Computed values

| Formula | Symmetry | Case | Method | Remark | Result |
|---|---|---|---|---|---|
| a-In–Ga–Zn–O with cation ratio In:Ga:Zn = 2:2:1 | - | O atom (bonded to 1 In, 1 Ga and 1 Zn; 1.85 Å from the defect) at interstitial H (charge +1; as a hydroxyl; nearest metals Zn at 2.5 Å, Zn at 2.7 Å, Ga at 2.8 Å, In at 2.8 Å and In at 2.9 Å) | HSE06 on r2SCAN geometries | such values missed their lab check; a learned potential made the glass | electric quadrupole coupling constant C_Q of the O-17 nucleus 3.78 MHz |
| gas-phase dissociative ionization e⁻ + Ir(acac)3 → Ir(acac)2⁺ + acac + 2 e⁻ | - | acac: acetylacetonato | PBE0-D3(BJ)//ωB97X-D3(BJ) | not checked against measurements; an electronic state is unsure | thermochemical threshold at 0 K 10.01 eV |
| Ir | Fm$\bar{3}$m | one bromine atom captured by a single vacancy, Br next to 12 Ir, including the vacancy's formation, Br taken from Br2 gas | RPBE on rescaled r2SCAN geometries | not checked against measurements | solution energy without ZPE correction 4.77 eV; ΔE$_{sol}$ (with r2SCAN ZPE correction) 4.78 eV |
| amorphous In2O3 | - | O atom (bonded to 4 In; to 3 In without the defect; 3.28 Å from the defect) at interstitial H (charge -1; as a hydroxyl; nearest metals In at 2.6 Å, In at 2.6 Å, In at 2.8 Å, In at 2.9 Å and In at 3.0 Å) | LAK on r2SCAN geometries | such values missed their lab check; a learned potential made the glass; it may ionize in a larger cell; metals trap two of the electrons, and in HSE06 such forms are almost never as stable as charge +1; includes a lasting rearrangement of the glass | electric quadrupole coupling constant C_Q of the O-17 nucleus 1.84 MHz |